formula & symmetry & system & method & surface energy [J/m²] \\
\hline
Hf$_4$TaN$_4$ & I4/m & (001) surface, 4.5 Å film & r²SCAN & 1.83 \\